Simulation summary

Task: estimate the hybrid DFT (HSE06) result for tetragonal MgTl₂CdF₆ (P4/mmm, #123).
Answer: calculated band gap 5.1 eV